Computed values

Compound & Symmetry & Case & Theory & Remark & Valence band maximum below the vacuum level [eV] \\
\hline
Ba2CdB2O6 & - & slab model of the (100) surface, roughly 8 angstroms thick & HSE12s & - & 5.4 \\
monoclinic AcLaS4(010) surface & Cm & slab thickness = 7.7 Å & HISS+SOC & - & 5.2 \\
orthorhombic ordered Rb0.5Li0.5Br(100) surface & Immm & slab thickness = 8.5 Å & vdW-DF3-opt2 & - & 6.2 \\
monoclinic Bi3InSb2Te9 & Cm & 2D slab, 2L & DFT-LDA & doubtful & 5.3 \\
rhombohedral PbSnSe2(11-20) surface & R-3m & slab thickness = 4.3 Å & HSE06 hybrid DFT & - & 5.0 \\
monoclinic MnBiS2Br(100) surface & C2/m & slab thickness = 12.5 Å & DFT-LDA & not the ground state & 4.2 \\
tetragonal ordered In0.5Ga0.25Al0.25Te(100) surface & I-42m & slab thickness = 12.4 Å & DFT (PBEsol) & - & 4.9 \\
RbNaMgO2 & - & slab model of the (001) surface, slab thickness of about 9 Å, surface indexed in the ordered cell & r2SCAN meta-GGA & - & 3.6 \\
InAl3AsSb3 & Cm & (010) surface, 10.8 Å film & HSEsol & - & 5.3 \\
orthorhombic AgNO3(001) surface & P2_12_12 & slab thickness = 5.1 Å & r2SCAN meta-GGA & - & 7.1 \\
monoclinic Mo3Re2S10 & Cm & 2D slab, 1L & rev-vdW-DF2 & - & 4.6 \\
Pb4GeTe5 & I4 & (110) surface, 7.1 Å film & HSEsol & - & 4.9 \\
LiH2N & C2/c & sheet, 3 layers & r²SCAN+D3(BJ) & - & 4.5 \\
Hg3S2Se & Cmc21 & (010) surface, 10.9 Å film & r²SCAN+D4 & - & 5.7 \\
BeTl2SiTe4 & - & (100) film, about 8 Å thick (on the ordered crystal's own axes), with Se for the outermost Te & BEEF-vdW & - & 5.9 \\
monoclinic Ba2RuO2Se2(010) surface & C2/m & slab thickness = 10.0 Å & r2SCAN meta-GGA & - & 2.8 \\